crystal & space group & case & method & remark & result \\
\hline
the aqueous cleavage of the Si-O bond of SiF-O at a corner of the cage Si4O6, whose other corners bear H (a cluster model of SiO2) by H3PO4 & - & 3 further explicit waters, etchant at 1 mol/L, associative path & LC-ωPBE-D3(BJ)/SMD//B3LYP-D4 & this method missed its lab check; in ωB97M-V/SMD it lies below a neighboring minimum, so is no barrier from that side & Gibbs energy ΔG of transition state 3 (hydrogen transfer step) with respect to infinitely separated reactants at 25 °C 11.8 kJ mol⁻¹ \\
gaseous Ta(SiMe3)Cl4 & - & name: tetrachloro(trimethylsilyl)tantalum & B2GP-PLYP-D3(BJ)//ωB97X-D3(BJ) & not checked against measurements & vertical ionization energy 8.89 eV; adiabatic ionization energy (rearranged cation) 7.33 eV; electron affinity at the fixed neutral geometry 1.69 eV; adiabatic electron affinity E$_{ea}$ 2.12 eV; first VDE of the corresponding monoanion 2.49 eV \\
interstitial metal atom, In, in a-SiN:H with hydrogen concentration of 20 at.% & - & charge q = +2, E$_F$ − E$_{VBM}$ = E$_g$/2, mean of the per-cell minimum-energy sites & r2SCAN & not checked against measurements; the glass is a bond-switching model; the guest binds to a flaw of the glass in some cells & formation energy with μ_In = E(bulk In) 3.31 eV; E$_{sol}$ (ref. free In atom) 0.91 eV \\
zinc-blende SiGe & F-43m & interstitial C, an ordered alloy, charge -1, spin 1/2, about Cs symmetry, nucleus: C with 2 Si at 1.78 Å and 1 Ge at 1.88 Å, part of the defect, 1.88 Å from the atom with the most spin & DD-PBE0 on HSE06 geometries & - & integrated spin magnetization in the atom's Voronoi volume 0.016 electrons \\
(allyl)(cyclopentadienyl)palladium adsorbed on hydroxylated α-Al2O3(0001), with 15.3 bridging OH per nm² & - & coverage 0.73 per nm², intact & RPBE-D3//r²SCAN+rVV10 & not checked against measurements & adsorption energy E$_{ads}$ (negative = exothermic) -0.93 eV \\
amorphous InGaZnO4 & - & In atom (bonded to 5 O; to 6 O without the defect; 2.47 Å from the defect) at an O vacancy holding one H (charge -1; as H on metal; the missing O was bonded to 3 In and 1 Zn; nearest metals Zn at 1.6 Å, In at 2.0 Å, In at 2.3 Å, In at 2.5 Å and Ga at 3.6 Å) & r2SCAN & such values missed their lab check, which had only other elements; a learned potential made the glass; metals trap two of the electrons, and in HSE06 such forms are almost never as stable as charge +1 & C_Q (e²qQ/h) of ¹¹⁵In -211 MHz; electric field gradient asymmetry parameter 0.35 \\
ZrO$_2$ with the monoclinic P21/c structure, La acceptors on 12.5% of the cation sublattice, O-site vacancies (3.12%) providing charge compensation & - & fully relaxed Zr$_{28}$La$_4$O$_{62}$ supercell, one special quasi-random structure & r²SCAN+rVV10 & - & one third of the trace of the static dielectric tensor at fixed strain 21.0; smallest principal component of the clamped static dielectric tensor 18.1; middle eigenvalue of the static dielectric tensor at fixed strain 21.5; largest principal static relative permittivity ε^S 23.3 \\
amorphous In-Zn oxide (In:Zn = 1:2) & - & Zn atom (bonded to 4 O; 3.83 Å from the defect) at an O vacancy (charge 0; the missing O was bonded to 1 In and 3 Zn; nearest metals In at 1.3 Å, Zn at 1.7 Å, Zn at 2.4 Å, Zn at 2.6 Å and Zn at 3.5 Å) & HSE06 on r²SCAN geometries & such values missed their lab check; a learned potential made the glass & QCC C_Q for Zn-67 -15.8 MHz \\